In<sub>2</sub>ScGaAl<sub>4</sub>O<sub>12</sub> (P1) | optB88-vdW (remark: doubtful: it includes the strain energy of another functional's geometry) | formation energy from the elements -2.73 eV atom⁻¹
Sn<sub>2</sub>SSe (P2<sub>1</sub>/m) | LAK (remark: doubtful: it includes the strain energy of another functional's geometry) | formation energy from the elements -0.41 eV atom⁻¹
SnSi<sub>2</sub>CGe<sub>2</sub> (Cm) | PET-OMAD-S (machine-learned potential) | formation energy from the elements 0.32 eV atom⁻¹
ZrGeSi4N8 (Pm) | PET-OMat-S (machine-learned potential) | formation energy from the elements -0.94 eV atom⁻¹